{"formula": "α-cristobalite SiO2(101) with 4.9 single silanols per nm²", "case": "reaction O-GaMe2* + tBuOH → O-GaMe(OtBu)* + CH4 (co-reactant's ligand exchange; following O-H* + GaMe3 → O-GaMe2* + CH4; the grafted Ga is bonded to one O and one OH of the surface), 1.63 nm² cell", "xc": "r2SCAN+rVV10", "saddle-point distance R(Ga···O) of the bond formed in the reaction [Å]": 1.99, "saddle-point distance R(H···O) of the bond formed in the reaction [Å]": 1.37, "saddle-point distance R(H···C) of the bond formed in the reaction [Å]": 1.33, "interatomic O-H distance at the TS for the shorter of two bonds that break [Å]": 1.09, "interatomic O-H distance at the TS for the longer of two bonds that break [Å]": 1.33, "TS bond length of the scissile Ga-C bond [Å]": 2.10}
{"formula": "hafnium oxide (HfO2)", "sg": "Pca2_1, no. 29", "case": "Al_{Hf}-H_{i} complex, charge -1, spin 1/2, about C1 symmetry, nucleus: Hf with 7 O at 2.03 to 2.27 Å, 5.91 Å from the atom with the most spin", "xc": "hybrid DFT (HSE06)", "remark": "hardly checked against measurements for such a metal; this charge is never the stable one; the electron may be partly the host's own; the orbital term is left out, and may be large; the isotropic part lacks core polarization", "principal component of A(¹⁷⁷Hf) with the smallest absolute value [MHz]": 12.7, "¹⁷⁷Hf HFC principal value A_ii (second largest in magnitude) [MHz]": 13.1, "largest-magnitude principal value of the ¹⁷⁷Hf hyperfine tensor [MHz]": 14.0}